compound  case  functional  remark  result
an isolated pair of neutral Ne and Hf atoms  lowest electronic state found, relative to the separate atoms  scalar-relativistic LDA  not checked against measurements  V(r = 0.6 Å) 565.9 eV; V(r = 0.7 Å) 319.0 eV
reaction Pt(MeCp)(CH3)* → Pt(MeCp)* + CH3* on Pt(111)  -  harmonic transition-state theory on r2SCAN+rVV10//rev-vdW-DF2  the same calculation in rev-vdW-DF2 missed its lab check on barriers  200 °C forward rate constant, log10(k/s⁻¹) 7.0; 300 °C forward rate constant, log10(k/s⁻¹) 8.0; 400 °C forward rate constant, log10(k/s⁻¹) 8.7; log10 of the site-normalized backward rate constant in s⁻¹ at unit coverages, 300 °C 7.2
bare Ru(0001) surface  reaction HfCp(NMe2)3 → C11H22HfN3* + H* (by C-H scission; HfCp(NMe2)3 = (cyclopentadienyl)tris(dimethylamido)hafnium) at a full inhibitor layer of HCOOH (bound by HCOOH → CHO2* + ½ H2; 7.6 per nm²), surface cell area 1.57 nm²  r2SCAN+rVV10  not checked against measurements; an unconfirmed saddle; the inhibitors move aside, over an unknown barrier  ΔE‡ relative to the separated reactants 0.05 eV; activation barrier from the adsorbed state 1.17 eV; TS energy on the inhibited surface relative to that on the uninhibited surface, each at its best site 3.10 eV
O-decorated asymmetric Σ75 (3 -4 0)/(2 -11 10) grain boundary (52.2°) in bcc Mo  lowest-energy solute arrangement identified, 5.37 per nm²  PBEsol + Landauer transport  the same calculation in r2SCAN missed its lab check on pure metals' clean boundaries; a lower structure may exist  change in specific resistance relative to the clean grain boundary 0.231 fΩ m²; specific resistance 1.14 fΩ m²; 1 − T̄ for electrons incident from the (3 -4 0) grain (T̄ = mean transmission probability) 58.3 %; 1 − T̄ for electrons incident from the (2 -11 10) grain (T̄ = mean transmission probability) 57.7 %; area-normalized Landauer conductance 0.5103 ×10¹⁵ S/m²
initially bare Al(100), after adsorbing 25.1 O per nm²  1.27 nm² cell  r2SCAN+rVV10  a rebuilt layer, which a real surface needn't reach; from a provisional projection  ICOHP_avg(O–Al) for introduced O bound to 3 Al (the highest of them more than 0.6 Å above that O) -5.53 eV; mean ICOBI per O–Al bond for added O coordinated to 3 Al and lying more than 0.6 Å below at least one of them 0.50
amorphous Si:H at 10 at.% H concentration (cell composition H12Si108)  reaction Si-Si + HF → Si-F + H-Si of one molecule with one Si-Si bond, one bond picked for low ETS, r = 2.49 Å, attacked Si coordination: 4 Si, leaving Si coordination: 4 Si at 82°/111°/132° to the bond  r2SCAN on r2SCAN+rVV10 geometries  not checked against measurements; a learned potential made the glass; some cells of the glass have a lower form  energy of the molecular precursor state relative to the gas-phase molecule plus the empty glass -0.06 eV
a-HfO2 slab with 6.7 surface OH per nm²  reaction O-H* + HfI4 → O-HfI3* + HI at a full inhibitor layer of acetylacetone (enol) (bound by Hacac + OH* → C5H7O2* + H2O; 3.3 per nm²), less one molecule per cell,, lateral cell area 1.19 nm², under 10 Pa of gas  transition-state theory on r2SCAN+rVV10  not checked against measurements; one patch of a glass that a learned potential made; the separated products may be too high; with estimated vibrations  kB T² d ln k_des/dT for the gaseous product at 250 °C 0.41 eV; log10 of the prefactor of desorption of the gaseous product in s⁻¹ at 250 °C 15.5; common logarithm of k_des in s⁻¹ for the volatile product at 250 °C 11.5
clean NiSi(010) (Pnma setting, b the shortest axis)  surface Si atom (bonded to 4 Ni and Si, and to Si of the adsorbate; 0.2 Å above the adsorbate-free surface's top heavy atom) beside intact adsorbed SiH2I2, at a coverage of 0.89/nm²  r2SCAN+rVV10  the thin slab distorts; the surface is metastable, as it has a lower form; partly dissociated, with a bond stretched by over 18%; at best metastable, as a reacted form is lower  length of the shortest silicon–nickel bond 2.28 angstrom; d_max(Si–Ni) 2.42 angstrom; Si–Si bond length 2.49 angstrom; bond distance r(Si–Si) to the adsorbate 2.38 angstrom
amorphous-phase Si3N4  one He atom, diffusion bottleneck of a single cell, in an Si4N4 ring, centered 1.85 Å from the closest atom of the guest-free glass, closest contact d(He–N) = 2.02 Å  PBE0-D3(BJ) on r2SCAN+rVV10 geometries  not checked against measurements; a learned potential made the glass  permeation activation energy EP (maximum along the most favorable pathway through the glass, measured from the free gas) 2.41 eV; Ea for diffusion (highest transition state on the easiest route through the glass vs. the most stable site) 2.25 eV
complex of one oxygen vacancy and 2 hydrogen atoms near the a-Al2O3/a-InGaZnO4 interface  depth in a-Al2O3 = 0.6 Å, relative to interface 1  r2SCAN  one site in one model; a lower structure may be missing; the passivant doesn't stay bonded at the defect; not checked against measurements  energy change on passivation, atoms exchanged with H2 molecules, Fermi level at midgap of amorphous InGaZnO4 (negative if exothermic) -2.05 eV
Pt(MeCp)Me3 adsorbed on bare cubic TaN(100), distorted  molecular adsorption, coverage 0.65 nm⁻²  r2SCAN+rVV10  this method missed its lab check; partly dissociated, with a bond stretched by over 18%; the thin slab distorts; the surface is metastable, as it has a lower form  adsorbate binding energy Eb (more negative = stronger binding) -3.09 eV
polar orthorhombic (Pca21) HfO2 with Al on 6.25% of the cation sites and Nb on 6.25% of the cation sites  coherently strained (001) film, -2% biaxial, disorder represented by one Hf28Al2Nb2O64 quasirandom cell, single ferroelectric domain, 1-axis long, 3-axis parallel to the fluorite-referenced polarization  r2SCAN  not checked against measurements  stiffness coefficient C44 96 GPa; stiffness coefficient C55 96 GPa; stiffness coefficient C66 134 GPa
the gas-phase dissociative ionization e⁻ + HfCl(OMe)3 → HfCl(OMe)2 + OCH3⁺ (rearranged) + 2 e⁻  -  r2SCAN-D4//ωB97X-D3(BJ)  not checked against measurements  thermodynamic energy threshold E_thr at 0 K 12.38 eV
the gas-phase reaction TaCl(NH2)4 → TaCl(NH2)3 + NH2  -  a collision-limit estimate on PBE0-D3(BJ)  not checked against measurements  log10 k∞ (s⁻¹), upper bound, 200 °C -19.3; log10 k∞ (s⁻¹), upper bound, 300 °C -12.6; log10 k∞ (s⁻¹), upper bound, 400 °C -7.9
clean Mo(110) vs. amorphous SiO2 with 4.1 OH/nm²  initial uptake of Mo(CO)6 after the inhibitor methanesulfonic acid (100 Pa; a full layer wherever it stays), precursor gas at 10 Pa  transition-state theory on r2SCAN+rVV10 (no better than guessing on published processes)  this method missed its lab check on sticking probabilities; first steps on ideal surfaces, not a film's selectivity; one patch of a glass that a learned potential made; the slab has a lower form; this approach missed its lab check on selectivity; uptake on Mo(110) may be too low  log10 of the uptake rate ratio of Mo(110) to SiO2 at 150 °C -2.5; log10 of the uptake rate ratio of Mo(110) to SiO2 at 250 °C -2.8
gaseous BF2Cl  name: chlorodifluoroborane  ωB97X-D3(BJ)  -  harmonic wave number ν̃ of vibration 1 of 6 in order of increasing energy 341 cm^-1; harmonic wave number ν̃ of vibration 2 of 6 in order of increasing energy 422 cm^-1; harmonic wave number ν̃ of vibration 3 of 6 in order of increasing energy 604 cm^-1; harmonic wave number ν̃ of vibration 4 of 6 in order of increasing energy 700 cm^-1; harmonic wave number ν̃ of vibration 5 of 6 in order of increasing energy 1256 cm^-1; harmonic wave number ν̃ of vibration 6 of 6 in order of increasing energy 1444 cm^-1